Calculations on TiSiOF6 (P21/c) with r2SCAN+rVV10 yield a density ρ of 2.99 g/cc, a decomposition energy ΔEd (compound minus competing phases) of 15 meV per atom and an E_coh per atom of 5.47 eV per atom.
With r²SCAN, we obtain for orthorhombic Ba2Bi3 (#71) (no spin) a ΔHf of -0.94 eV per atom.
Calculations on cubic Mg3Co2Ru (#227) with r²SCAN yield a density ρ of 5.06 g/cc, a decomposition energy ΔEd (compound minus competing phases) of 82 meV per atom, an E_coh per atom of 3.46 eV per atom and a N(EF) of 0.53 per eV per atom.
Calculations on triclinic FeCN4H7S (#2) with r2SCAN+rVV10 yield a density ρ of 1.90 g/cc, a decomposition energy ΔEd (compound minus competing phases) of 65 meV per atom and an E_coh per atom of 3.93 eV per atom.
With r²SCAN, we obtain for Zn3MoO6 (P2) an atomic volume of 11.4 Å^3/atom.
With r2SCAN+U, we obtain for rhombohedral Mn2HfF12 (#148) a calculated minimum direct band gap of 3.27 eV.
Calculations on triclinic YbNbSiO5 (#2) with r²SCAN yield a ΔHf of -3.05 eV per atom.
With r²SCAN, we obtain for tetragonal Sc4ZrN2 (#139) an atomic volume of 16.7 Å^3/atom.
Calculations on trigonal Li3Pd2Ga4 (#164) with r2SCAN+DMFT at 600 K with a fixed double counting yield a proportion of states on the magnetic ions at the poorer edge of the DMFT band gap, defined as 0 if the gap is absent or set by a broad band of 0.00 %.
Calculations on Al2Hf3N5 (R3m) with r²SCAN yield a ΔHf of -1.74 eV per atom.
Calculations on orthorhombic La2Fe3CoGe4 (#21) with r²SCAN (remark: the magnetic order is undecided) yield a site magnetic moment (max.) of 2.74 Bohr magnetons, a spontaneous magnetization of 0.00 T, an absolute spin polarisation at the Fermi level of 0.00 % and a ferromagnetic stabilization energy relative to the lowest competing magnetic order of -41 meV per magnetic atom.
Calculations on orthorhombic LuScAl2O6 (#26) with DD-r2SCANH with spin-orbit coupling yield a calculated bandgap energy of 7.53 eV.
With r2SCAN+rVV10, we obtain for monoclinic Nb2Ni3P4 (#10) a density ρ of 6.24 g/cc, a decomposition energy ΔEd (compound minus competing phases) of 85 meV per atom, an E_coh per atom of 5.44 eV per atom and a N(EF) of 0.60 per eV per atom.
Calculations on trigonal GdInO2 (#164) with r²SCAN yield an atomic volume of 16.8 Å^3/atom.
Calculations on Ca(BrO3)2 (P-3) with r2SCAN+rVV10 yield a magnetic moment of 0.00 μ_B/atom.
Calculations on monoclinic Ni3Al2O8 (#12) with r²SCAN yield a density ρ of 5.00 g/cc, an E_coh per atom of 5.16 eV per atom and a N(EF) of 0.13 per eV per atom.